Crystal  System  Functional  Remark  Minimum Sb-Cu distance between adsorbate Sb and surface Cu [angstrom]
Cu(111) with adsorbed SbH3 and no other surface species or termination layer  coverage 1.14 per nm², intact  RPBE  at best metastable, as a reacted form is lower in r2SCAN+rVV10  2.63